Si(111) whose top-layer Si atoms each carry one H, etch step (*Si)GeCl3 + Cl2(g) → *SiCl + GeCl4(g) (Cl2 breaking the last Ge-Si back bond), simulation cell with a 1.15 nm² cross-section parallel to the surface by r2SCAN+rVV10 (remark: not checked against measurements) => adsorption energy before reaction (negative if bound) -0.27 eV, ΔE (separated reactants → separated products) -2.64 eV
4H-SiC(0001), with one OH on each top Si atom, etch step (*C)3Si(OH) + HF(g) → (*C)2SiF(OH) + *CH (HF breaking the Si-C back bond), 0.98 nm² cell by HSE06-D3(BJ)//r2SCAN+rVV10 (remark: not checked against measurements; on the hexagonally stacked one of this polytype's two terraces) => reactant adsorption energy (negative if bound) -0.48 eV, product energy relative to the separated reactants 1.56 eV
α-quartz SiO2(10-10) with 7.6 vicinal silanols per nm², reaction O-H* + SiMe3(NMe2) → O-SiMe3* + HNMe2 (first ligand exchange), cell cross-section 1.31 nm² parallel to the surface by r2SCAN+rVV10 (remark: not checked against measurements) => adsorption energy before reaction (negative if bound) -1.02 eV, best-site reaction energy including product desorption, from separated reactants to separated products (best of the sites found) -0.88 eV
clean (2×1)-reconstructed Si$_{0.75}$Ge$_{0.25}$(001) under −1.0% epitaxial strain, matched to Si, reaction SiH2Cl2(g) → SiHCl2* + H* (dissociative adsorption; SiHCl2 goes to the Ge atom and H to the Si atom) at the two atoms of one dimer (bare Si and bare Ge), cell cross-section 2.36 nm² parallel to the surface by HSE06-D3(BJ)//r2SCAN+rVV10 (remark: not checked against measurements; one random arrangement of the alloy) => adsorption energy before reaction (negative if bound) -0.64 eV, reaction energy from separated reactants to product -2.26 eV
β-Si3N4(0001) with 6.0 NH2 and 6.0 NH per nm², reaction N-H* + Si(OEt)4 → N-Si(OEt)3* + EtOH (first ligand exchange), 1.50 nm² cell by ωB97M-V//r2SCAN+rVV10 (remark: not checked against measurements) => adsorption energy before reaction (negative if bound) -0.89 eV, energy of the separated products relative to the separated reactants -0.19 eV, best-site reaction energy including product desorption, from separated reactants to separated products (best of the sites found) -0.32 eV, energy of reaction from isolated reactants to adsorbed products, before any product desorbs -0.51 eV, energy of desorption of the gaseous product 0.31 eV
Ge(100)-(2×1) with OH-Ge-Ge-H dimers, all oriented the same way along the row, reaction O-H* + SiH2(NEt2)2 → O-SiH2(NEt2)* + HNEt2 (first ligand exchange), cell cross-section 1.28 nm² parallel to the surface by rev-vdW-DF2//r2SCAN+rVV10 (remark: not checked against measurements) => adsorption energy before reaction (negative if bound) -0.82 eV, energy of the separated products relative to the separated reactants -0.82 eV, best-site reaction energy including product desorption, from separated reactants to separated products (best of the sites found) -0.95 eV, energy of reaction from isolated reactants to adsorbed products, before any product desorbs -1.19 eV, energy of desorption of the gaseous product 0.37 eV
dimerized Si$_{0.5}$Ge$_{0.5}$(100)-2×1 with one H adsorbed at each end of every dimer, reaction Si-H* + HfCl4 → Si-HfCl3* + HCl (ligand exchange on a hydrogen-ended surface), cell cross-section 1.22 nm² parallel to the surface by RPBE//r2SCAN+rVV10 (remark: not checked against measurements; one random arrangement of the alloy) => adsorption energy before reaction (negative if bound) 0.40 eV, energy of the separated products relative to the separated reactants 1.77 eV, energy of reaction from isolated reactants to adsorbed products, before any product desorbs 1.96 eV, energy of desorption of the gaseous product -0.19 eV
m-HfO$_2$($\bar{1}$11), clean surface, ligand transfer O* + MoF6 → O-MoF5* + F*, which hands F to a top Hf atom (originally bonded to 6 O), simulation cell with a 1.31 nm² cross-section parallel to the surface by ωB97M-V//r2SCAN+rVV10 (remark: not checked against measurements) => adsorption energy before reaction (negative if bound) -2.90 eV, reaction energy relative to the separated reactants -3.12 eV